First-principles data

compound	symmetry	functional	result
Os2LaSi2	I4/mmm, #139	r2SCAN	spin polarization of the current (negative for minority spin) 0.0 %
Ga4Ti2Te	P4/nmm, #129	r2SCAN+rVV10	spin polarization of the current (negative for minority spin) 0.0 %; rms electron velocity at the Fermi level 4.53 10⁵ m/s; min. plasma freq. over all directions 2.17 eV; resistivity scaling figure of merit ρ_0 × λ 18.8 10⁻¹⁶ Ω m²; (ρλ)_min (best transport axis) 14.5 10⁻¹⁶ Ω m²; resistivity–mean free path product along the least favorable axis 47.0 10⁻¹⁶ Ω m²
Ta2BCl2	P-3m1	r2SCAN+rVV10	spin polarization of the current (negative for minority spin) 0.0 %; rms electron velocity at the Fermi level 8.39 10⁵ m/s; min. plasma freq. over all directions 0.49 eV; resistivity scaling figure of merit ρ_0 × λ 22.8 10⁻¹⁶ Ω m²; (ρλ)_min (best transport axis) 15.3 10⁻¹⁶ Ω m²; max. eigenvalue of the ω_p tensor 5.20 eV
Ir4Y4B7	P1, #1	r2SCAN	spin polarization of the current (negative for minority spin) 0.0 %; min. plasma freq. over all directions 1.68 eV; max. eigenvalue of the ω_p tensor 2.02 eV; resistivity scaling figure of merit ρ_0 × λ 37.2 10⁻¹⁶ Ω m²; (ρλ)_min (best transport axis) 33.1 10⁻¹⁶ Ω m²; resistivity–mean free path product along the least favorable axis 45.1 10⁻¹⁶ Ω m²
NbGeAs	P4/nmm	r2SCAN+rVV10	spin polarization of the current (negative for minority spin) 0.0 %; rms electron velocity at the Fermi level 3.69 10⁵ m/s; min. plasma freq. over all directions 2.55 eV; resistivity scaling figure of merit ρ_0 × λ 30.9 10⁻¹⁶ Ω m²; (ρλ)_min (best transport axis) 28.9 10⁻¹⁶ Ω m²; resistivity–mean free path product along the least favorable axis 35.8 10⁻¹⁶ Ω m²
Pd2LiSb	Fm-3m, #225	r2SCAN	spin polarization of the current (negative for minority spin) 0.0 %; min. plasma freq. over all directions 6.96 eV; max. eigenvalue of the ω_p tensor 6.96 eV; resistivity scaling figure of merit ρ_0 × λ 9.0 10⁻¹⁶ Ω m²; (ρλ)_min (best transport axis) 9.0 10⁻¹⁶ Ω m²; resistivity–mean free path product along the least favorable axis 9.0 10⁻¹⁶ Ω m²
Pt10Sr2H	Cmmm, #65	r2SCAN+rVV10	spin polarization of the current (negative for minority spin) 0.0 %; rms electron velocity at the Fermi level 4.61 10⁵ m/s; min. plasma freq. over all directions 4.17 eV; resistivity scaling figure of merit ρ_0 × λ 11.7 10⁻¹⁶ Ω m²; (ρλ)_min (best transport axis) 8.9 10⁻¹⁶ Ω m²; resistivity–mean free path product along the least favorable axis 14.9 10⁻¹⁶ Ω m²
Al2PaYC3	P2/m, #10	r2SCAN	spin polarization of the current (negative for minority spin) 0.0 %; min. plasma freq. over all directions 1.13 eV; max. eigenvalue of the ω_p tensor 3.02 eV; resistivity scaling figure of merit ρ_0 × λ 46.5 10⁻¹⁶ Ω m²; (ρλ)_min (best transport axis) 30.0 10⁻¹⁶ Ω m²; resistivity–mean free path product along the least favorable axis 110.8 10⁻¹⁶ Ω m²
NiP	Pbca	r2SCAN	spin polarization of the current (negative for minority spin) 0.0 %; min. plasma freq. over all directions 2.34 eV; max. eigenvalue of the ω_p tensor 2.83 eV; resistivity scaling figure of merit ρ_0 × λ 26.6 10⁻¹⁶ Ω m²; (ρλ)_min (best transport axis) 23.3 10⁻¹⁶ Ω m²; resistivity–mean free path product along the least favorable axis 29.3 10⁻¹⁶ Ω m²
RuLa2I	P63/mmc, #194	r2SCAN+rVV10	spin polarization of the current (negative for minority spin) 0.0 %; rms electron velocity at the Fermi level 4.48 10⁵ m/s; min. plasma freq. over all directions 1.71 eV; resistivity scaling figure of merit ρ_0 × λ 25.8 10⁻¹⁶ Ω m²; (ρλ)_min (best transport axis) 19.7 10⁻¹⁶ Ω m²; resistivity–mean free path product along the least favorable axis 68.4 10⁻¹⁶ Ω m²
AlTi5Sb2	I4/mcm, #140	r2SCAN	spin polarization of the current (negative for minority spin) 0.0 %; min. plasma freq. over all directions 1.73 eV; max. eigenvalue of the ω_p tensor 3.18 eV; resistivity scaling figure of merit ρ_0 × λ 23.5 10⁻¹⁶ Ω m²; (ρλ)_min (best transport axis) 13.6 10⁻¹⁶ Ω m²; resistivity–mean free path product along the least favorable axis 36.9 10⁻¹⁶ Ω m²
Co3LuB2	P6/mmm, #191	PBEsol	spin polarization of the current (negative for minority spin) 0.0 %; plasma frequency anisotropy ω_p,max/ω_p,mid 3.2
Hf4H3	R-3m, #166	r2SCAN	spin polarization of the current (negative for minority spin) 0.0 %; min. plasma freq. over all directions 0.69 eV; max. eigenvalue of the ω_p tensor 4.10 eV; resistivity scaling figure of merit ρ_0 × λ 19.3 10⁻¹⁶ Ω m²; (ρλ)_min (best transport axis) 13.1 10⁻¹⁶ Ω m²; resistivity–mean free path product along the least favorable axis 385.4 10⁻¹⁶ Ω m²
Ga2Rh3Ac	P6/mmm, #191	r2SCAN+rVV10	spin polarization of the current (negative for minority spin) 0.0 %; rms electron velocity at the Fermi level 6.15 10⁵ m/s; min. plasma freq. over all directions 3.50 eV; resistivity scaling figure of merit ρ_0 × λ 11.7 10⁻¹⁶ Ω m²; (ρλ)_min (best transport axis) 5.7 10⁻¹⁶ Ω m²; resistivity–mean free path product along the least favorable axis 24.4 10⁻¹⁶ Ω m²
Cu2AcSi2	I4/mmm, #139	r2SCAN+rVV10	spin polarization of the current (negative for minority spin) 0.0 %
NiNbP2	Pnma, #62	r2SCAN	spin polarization of the current (negative for minority spin) 0.0 %; min. plasma freq. over all directions 2.42 eV; max. eigenvalue of the ω_p tensor 3.03 eV; resistivity scaling figure of merit ρ_0 × λ 26.2 10⁻¹⁶ Ω m²; (ρλ)_min (best transport axis) 22.6 10⁻¹⁶ Ω m²; resistivity–mean free path product along the least favorable axis 31.4 10⁻¹⁶ Ω m²
Ti6NbMo	R-3m	r2SCAN	spin polarization of the current (negative for minority spin) 0.0 %; min. plasma freq. over all directions 3.61 eV; max. eigenvalue of the ω_p tensor 3.65 eV; resistivity scaling figure of merit ρ_0 × λ 9.9 10⁻¹⁶ Ω m²; (ρλ)_min (best transport axis) 9.3 10⁻¹⁶ Ω m²; resistivity–mean free path product along the least favorable axis 10.2 10⁻¹⁶ Ω m²
ZnCu3MgCa	P-6m2, #187	r2SCAN	spin polarization of the current (negative for minority spin) 0.0 %; min. plasma freq. over all directions 5.58 eV; max. eigenvalue of the ω_p tensor 7.83 eV; resistivity scaling figure of merit ρ_0 × λ 10.8 10⁻¹⁶ Ω m²; (ρλ)_min (best transport axis) 7.4 10⁻¹⁶ Ω m²; resistivity–mean free path product along the least favorable axis 14.0 10⁻¹⁶ Ω m²
hexagonal W3KO9	P6/mmm, #191	r2SCAN	spin polarization of the current (negative for minority spin) 0.0 %; min. plasma freq. over all directions 2.84 eV; max. eigenvalue of the ω_p tensor 4.73 eV; resistivity scaling figure of merit ρ_0 × λ 31.5 10⁻¹⁶ Ω m²; (ρλ)_min (best transport axis) 18.3 10⁻¹⁶ Ω m²; resistivity–mean free path product along the least favorable axis 49.2 10⁻¹⁶ Ω m²
NaLaRhH6	P42/mmc	r2SCAN+rVV10	spin polarization of the current (negative for minority spin) 0.0 %; rms electron velocity at the Fermi level 6.48 10⁵ m/s; min. plasma freq. over all directions 0.86 eV; resistivity scaling figure of merit ρ_0 × λ 94.8 10⁻¹⁶ Ω m²; (ρλ)_min (best transport axis) 42.0 10⁻¹⁶ Ω m²; resistivity–mean free path product along the least favorable axis 254.4 10⁻¹⁶ Ω m²
In7Pd2Pr	I4/mmm, #139	r2SCAN+rVV10	spin polarization of the current (negative for minority spin) 0.0 %; rms electron velocity at the Fermi level 9.09 10⁵ m/s; min. plasma freq. over all directions 4.06 eV; resistivity scaling figure of merit ρ_0 × λ 17.7 10⁻¹⁶ Ω m²; (ρλ)_min (best transport axis) 15.2 10⁻¹⁶ Ω m²; resistivity–mean free path product along the least favorable axis 26.7 10⁻¹⁶ Ω m²
RbIn8	I4/mmm	r2SCAN+rVV10	spin polarization of the current (negative for minority spin) 0.0 %; rms electron velocity at the Fermi level 7.21 10⁵ m/s; min. plasma freq. over all directions 4.15 eV; resistivity scaling figure of merit ρ_0 × λ 15.5 10⁻¹⁶ Ω m²; (ρλ)_min (best transport axis) 14.1 10⁻¹⁶ Ω m²; resistivity–mean free path product along the least favorable axis 19.2 10⁻¹⁶ Ω m²
W4KO8	I4/m, #87	r2SCAN	spin polarization of the current (negative for minority spin) 0.0 %; min. plasma freq. over all directions 0.45 eV; max. eigenvalue of the ω_p tensor 2.87 eV; resistivity scaling figure of merit ρ_0 × λ 47.0 10⁻¹⁶ Ω m²; (ρλ)_min (best transport axis) 17.3 10⁻¹⁶ Ω m²; resistivity–mean free path product along the least favorable axis 338.4 10⁻¹⁶ Ω m²
Sc6CoTe2	P-62m	r2SCAN+rVV10	spin polarization of the current (negative for minority spin) 18 %; rms electron velocity at the Fermi level 2.00 10⁵ m/s; min. plasma freq. over all directions 1.56 eV; resistivity scaling figure of merit ρ_0 × λ 22.9 10⁻¹⁶ Ω m²; (ρλ)_min (best transport axis) 12.4 10⁻¹⁶ Ω m²; resistivity–mean free path product along the least favorable axis 39.8 10⁻¹⁶ Ω m²
NiW2B2	Immm, #71	r2SCAN	spin polarization of the current (negative for minority spin) 0.0 %; min. plasma freq. over all directions 3.32 eV; max. eigenvalue of the ω_p tensor 3.47 eV; resistivity scaling figure of merit ρ_0 × λ 18.1 10⁻¹⁶ Ω m²; (ρλ)_min (best transport axis) 17.9 10⁻¹⁶ Ω m²; resistivity–mean free path product along the least favorable axis 18.5 10⁻¹⁶ Ω m²
Zr2PCl2	R-3m	a sum over the Fermi surface (r2SCAN on LDA's structure, without spin-orbit coupling)	spin polarization of the current (negative for minority spin) 0.0 %
Be2Pt2IrNd	Cmmm, #65	r2SCAN+rVV10	spin polarization of the current (negative for minority spin) 0.0 %; rms electron velocity at the Fermi level 7.36 10⁵ m/s; min. plasma freq. over all directions 3.73 eV; resistivity scaling figure of merit ρ_0 × λ 12.9 10⁻¹⁶ Ω m²; (ρλ)_min (best transport axis) 7.5 10⁻¹⁶ Ω m²; resistivity–mean free path product along the least favorable axis 23.2 10⁻¹⁶ Ω m²
FeRu3	P63/mmc	r2SCAN	spin polarization of the current (negative for minority spin) 31 %; min. plasma freq. over all directions 5.15 eV; max. eigenvalue of the ω_p tensor 5.92 eV; resistivity scaling figure of merit ρ_0 × λ 8.4 10⁻¹⁶ Ω m²; (ρλ)_min (best transport axis) 7.4 10⁻¹⁶ Ω m²; resistivity–mean free path product along the least favorable axis 9.0 10⁻¹⁶ Ω m²
thallium monotelluride (TlTe)	I4/mcm, #140	r2SCAN+rVV10	spin polarization of the current (negative for minority spin) 0.0 %; rms electron velocity at the Fermi level 4.76 10⁵ m/s; min. plasma freq. over all directions 1.23 eV; resistivity scaling figure of merit ρ_0 × λ 54.2 10⁻¹⁶ Ω m²; (ρλ)_min (best transport axis) 26.2 10⁻¹⁶ Ω m²; resistivity–mean free path product along the least favorable axis 116.2 10⁻¹⁶ Ω m²
Rh2CaB2	Fddd, #70	r2SCAN	spin polarization of the current (negative for minority spin) 0.0 %; min. plasma freq. over all directions 1.85 eV; max. eigenvalue of the ω_p tensor 2.61 eV; resistivity scaling figure of merit ρ_0 × λ 41.3 10⁻¹⁶ Ω m²; (ρλ)_min (best transport axis) 33.4 10⁻¹⁶ Ω m²; resistivity–mean free path product along the least favorable axis 66.8 10⁻¹⁶ Ω m²
ReSc6Sb2	P-62m, #189	PBE	spin polarization of the current (negative for minority spin) 0.0 %; largest plasma frequency divided by the smallest 1.19
ScZr3N4	Pm-3m	r2SCAN	spin polarization of the current (negative for minority spin) 0.0 %